First-principles data

D022 titanium trialuminide, silver replacing titanium, substitution level 1/16 by DFT-r2SCAN → density of states within about 0.4 eV of the Fermi level 0.409 states/eV per atom
cubic TiNi4Au [F-43m], neutral missing gold atom, supercell size: 24 atoms by DFT-PBEsol → density of states within about 0.4 eV of the Fermi level 0.869 states/eV per atom
monoclinic Fe5Al [C2/m], platinum replacing iron (next to 8 Fe), substitution level 1/20 by DFT-HSE06 → density of states within about 0.4 eV of the Fermi level 0.321 states/eV per atom, spin polarisation near the Fermi level -26.36 %, net spin moment of the cell 53.82 μB, largest spin moment on one atom 3.126 μB
cubic CrNi3Te4 [P-43m] by DFT-r2SCAN → density of states within about 0.4 eV of the Fermi level 0.666 states/eV per atom, spin polarisation near the Fermi level -6.88 %, largest spin moment on one atom 2.427 μB
trigonal TiPdTe4 [P-3m1], platinum replacing palladium, substitution level 1/4 by rVV10 → density of states within about 0.4 eV of the Fermi level 0.674 states/eV per atom
orthorhombic Mg2Pt5Sb [Pbam], lead replacing antimony, substitution level 1/4 by SG4 → density of states within about 0.4 eV of the Fermi level 0.331 states/eV per atom
monoclinic Tc2P3 [C2/m], neutral missing technetium atom (6-fold site), supercell size: 30 atoms by DFT-HSE06 → density of states within about 0.4 eV of the Fermi level 0.236 states/eV per atom
tetragonal Ba4Mg3Ag [P4/mmm], lead replacing magnesium (14-fold site), substitution level 1/12 by DFT-r2SCAN → density of states within about 0.4 eV of the Fermi level 0.867 states/eV per atom
triclinic Cu2C3S3 [P-1], tin replacing sulfur (site 2 of 3), substitution level 1/12 by r2SCAN+SOC → density of states within about 0.4 eV of the Fermi level 0.234 states/eV per atom
Nb3Ru5B2 [P4/mbm], neutral B vacancy, 40-atom cell by r2SCAN+rVV10 → density of states within about 0.4 eV of the Fermi level 0.319 states/eV per atom
FeB-type TiSi [Pnma] by DFT-PBEsol → density of states within about 0.4 eV of the Fermi level 0.398 states/eV per atom
trigonal Mn2ZnO6 [P-31m], neutral missing oxygen atom, supercell size: 27 atoms by AM05 → density of states within about 0.4 eV of the Fermi level 0.398 states/eV per atom, spin polarisation near the Fermi level 97.88 %, net spin moment of the cell 14 μB, largest spin moment on one atom 2.414 μB